r2SCAN-D4//ωB97X-D3(BJ) gives the gas-phase dissociation Ti(OMe)3(OSiMe3) → Ti(OMe)3 + OSiMe3 (remark: not checked against measurements) a BDE at 0 K of 4.88 eV.

DD-PBE0 on HSE06 geometries predicts that Sc on Si's site next to a vacancy of C in 4H-SiC (P63mc) (4H polytype, charge -2, spin 1/2, on the hexagonal site of C and the quasi-cubic site of Si, about Cs symmetry, nucleus: Sc with 4 C at 2.18 to 2.95 Å, part of the defect and with the most spin) has a ∫(ρ↑ − ρ↓) dV over the atom's Voronoi cell of 0.213 electrons.

HSE06 gives a nearest-neighbor Hf$_{\mathrm{Al}}$–Si$_{\mathrm{Al}}$ pair in alpha-Al$_{2}$O$_{3}$ (charge +1, spin 1/2, about C3 symmetry, nucleus: Al with 6 O at 1.80 to 2.10 Å, 2.94 Å from the atom with the most spin, mean of 3 alike) (remark: this charge is never the stable one) a ²⁷Al C$_{Q}$ of -5.20 MHz, a η$_{Q}$ of 0.83 and a ∫(ρ↑ − ρ↓) dV over the atom's Voronoi cell of 0.000 electrons.

RPBE-D3//r2SCAN+rVV10 gives hexafluorobutadiene adsorbed on Ge(100)-(2×1), with one OH and one H on each dimer, and every OH on the same side of the row (adsorbed without dissociation, 0.78/nm²) (remark: not checked against measurements; at best metastable, as a reacted form is lower in r2SCAN+rVV10) an adsorption energy (negative if bound) of -0.31 eV.

r2SCAN+rVV10//rev-vdW-DF2 gives Al(CH$_{3}$)$_{2}$Cl(ads) → Al(CH$_{3}$)Cl(ads) + CH$_{3}$(ads) on NiAl(100) with Al termination (remark: this method puts whole depositions too far uphill) a surface reaction energy ΔE, each adsorbate in its own cell of -0.40 eV.

TASK on r2SCAN geometries predicts that 3.0×10²¹ cm⁻³ S-doped SiC (polytype 4H, P63mc, C-site dopant fraction 6.25%) (dopants: neutral and periodic, site: hexagonal, neighbors: 4 Si, lattice: undoped r2SCAN, site symmetry: 3m, SOC: off) (remark: not checked against measurements; the structure may be peculiar to so small a cell; another form is close in energy, and other methods may prefer it; one dopant per cell can't show mixed charge states) has a free carriers per dopant in the host bands of 0.00.

PBEsol on r2SCAN+rVV10 geometries gives the Mo(110)/w-Al$_{0.67}$Sc$_{0.33}$N(0001)/Mo(110) capacitor in short circuit (8 cation planes thick, ordered alloy with zigzag chains of the rarer cation, bcc Mo strained to fit the film, abrupt single-domain model, with Al in place of all the outermost cations at its top interface, polarized away from the top interface) (remark: not checked against measurements) a normal component of the electric field within the film (negative if directed against the polarisation) of 2.6 MV/cm.

PBEsol ΔSCF on r2SCAN+rVV10 geometries predicts that a C atom (in C10H24N3W; bonded to 3 H and N; one of 2 alike) of the adsorbed product of the step O-H* + W(NtBu)2(NMe2)2 → O-W(NtBu)2(NMe2)* + HNMe2 on hydroxylated monoclinic HfO$_{2}$($\bar{1}$11) surface (2.3 terminal OH/nm², 2.3 bridging OH/nm²) (adsorbed at a surface density of 0.76 × 10¹⁴ per cm²) (remark: its lab check passed, but had no case like this; the product may have lower forms) has a BE(C 1s) relative to E$_{vac}$ of the surface prior to adsorption (single-line experimental calibration) of 289.93 eV.

r2SCAN predicts that an O atom (bonded to 3 Ga and 1 Zn; 3.74 Å from the defect) at an O vacancy holding two H (charge 0; as two H on metals; the missing O was bonded to 2 Ga and 1 Zn; nearest metals Ga at 1.7 Å, Ga at 1.9 Å, Zn at 2.0 Å, Zn at 3.0 Å and Ga at 3.1 Å) in amorphous oxide of Ga and Zn in the atomic ratio 2:1 (remark: such values missed their lab check; a learned potential made the glass) has a NQCC C_Q for ¹⁷O of 2.07 MHz and an asymmetry parameter η of the electric field gradient tensor of 0.46.

PBEsol gives Nb at the (11-23)[1-100] symmetric tilt grain boundary in hcp Ru (one solute atom per 0.83 nm²) (remark: the same calculation in r2SCAN missed its lab check) an E$_{seg}$ at the most favorable segregation site, relative to a substitutional site in bulk Ru (negative if bound) of -0.95 eV.

HSE06 predicts that the Rh$_{\mathrm{Ga}}$ defect in zincblende GaAs (spin-polarized, total moment 1 μB at charge state +1 and 2 μB at charge state 0) (remark: the spin is unsure; from an extrapolated curve; such barriers missed their lab check, and real ones can be far lower) has a classical electron capture barrier at charge +1 from the configuration coordinate diagram of 1.10 eV and a classical activation energy for hole capture at charge 0, from the CC diagram of 0.11 eV.

HSE06 gives an O atom (bonded to 2 Al at 1.78 to 1.81 Å and 1 In at 2.15 Å; 4.8 Å from the defect's centre; 1.2 Å into the amorphous Al2O3 from the interface) at an In dangling bond (backed by two P and one O) (charge +1; 0.9 Å into the InP from the interface) in a stack of Al$_{2}$O$_{3}$/InP(001) stack (In-terminated substrate) (remark: one small model of the interface; includes a wider rearrangement of the stack) a net charge on O from ground-state IAO population analysis of -0.87 e.

r2SCAN ΔSCF on HSE06 geometries gives an N atom (bonded to 1 Al at 1.90 Å and 3 Ga at 1.94 to 1.98 Å; 3.2 Å from the defect's centre; 1.0 Å into the Al0.25Ga0.75N from the interface at the Ga face (0001) of GaN) at an N vacancy (charge +1; 1.0 Å into the Al0.25Ga0.75N from the interface at the Ga face (0001) of GaN) in a stack of Al$_{0.25}$Ga$_{0.75}$N grown pseudomorphically on GaN(0001) (remark: atoms' shifts narrowly missed their lab check; one small model of the interface; the alloy is an ordered stand-in) a N 1s binding energy shift with respect to the same atom without the defect of 0.39 eV.

r2SCAN predicts that an O atom (bonded to 2 In, 1 Ga and 1 Zn; 2.73 Å from the defect) at an O vacancy holding one H (charge +1; as H on metal; the missing O was bonded to 2 In and 2 Zn; nearest metals Zn at 2.0 Å, In at 2.1 Å, In at 2.4 Å, Zn at 2.5 Å and Zn at 3.5 Å) in a-In–Ga–Zn–O with cation ratio In:Ga:Zn = 2:1:3 (remark: not checked against measurements; a learned potential made the glass; without the cell's charged background, about 0.2 eV higher per unit of positive charge; with the core hole its sign may differ) has an O 1s BE shift (initial state only) vs. mean O BE of the defect-free film of 0.35 eV and an initial-state O 1s core-level binding energy shift relative to the same atom in the defect-free structure of 0.36 eV.

HSE06 on r2SCAN geometries predicts that an interstitial Ni atom in a-SiOₓ (x = 1.75) (q = +1 e, Fermi level in mid-gap, arithmetic mean over the global-minimum sites of the cells) (remark: not checked against measurements; the glass is a bond-switching model) has a solution energy with a gas-phase Ni atom as reference of -1.30 eV.

LAK on r2SCAN geometries predicts that a Ga atom (bonded to 4 O; 3.51 Å from the defect) at an O vacancy with one H 2.4 Å away (charge -1; as H on metal; the missing O was bonded to 1 In and 2 Ga; the metals nearest to the vacant site are Ga at 1.3 Å, In at 1.9 Å, Ga at 2.2 Å, Ga at 3.6 Å and In at 3.6 Å) in amorphous In-Ga oxide (In:Ga = 1:1) (remark: such values missed their lab check; a learned potential made the glass; metals trap two of the electrons, and in HSE06 such forms are almost never as stable as charge +1) has a ⁷¹Ga NMR quadrupolar coupling parameter C_Q of 33.0 MHz.